Simulation summary

We ran PBEsol on neutral antisite Al on the Sc sublattice (AlSc) (8-fold site) in tetragonal Sc₃Cu₂Al (P4/mmm) (24-atom cell, from the pure elements) and found that its defect formation energy is 0.1 eV.

When a neutral Ge interstitial in CoNi6Ge4 (P3m1) (33-atom cell) is calculated with LDA (remark: doubtful: the average over energy may be far from the value at the Fermi level itself, and can even change the other way), the DOS within ~0.4 eV of E_F is 0.542 states/eV per atom.

When the (0001) surface of Au6Zn8Ga (R-3) (10.7 Å film) is calculated with r2SCAN, the electron work function is 4.3 eV.

We ran r2SCAN on the (100) surface of Zr2AuGe2 (P4/mbm) (13.6 Å film) and found that its surface energy is 1.6 J/m^2.

When tetragonal CrMn₂Al (P4/mmm) is calculated with PBEsol, the DOS within ~0.2 eV of E_F is 0.840 states/eV per atom, the average band velocity magnitude at E_F is 2.189 10⁵ m/s, the electron spin polarization in an energy window around E_F is -62.53 % and the largest atomic spin magnetic moment is 0.666 μ_B.

When rhombohedral MgCd₄Se₂Te₃(11-20) surface (R3m) (6.7 Å film) is calculated with HSE06, the calculated E_g is 2.4 eV.

When the (110) surface of ScAg8 (I4/mmm) (6.1 Å film) is calculated with BLYP, the surface energy is 0.6 J/m^2.

We ran r2SCAN on the (101) surface of MgTi (P4/nmm) (8.2 Å film) and found that its electron work function is 3.6 eV.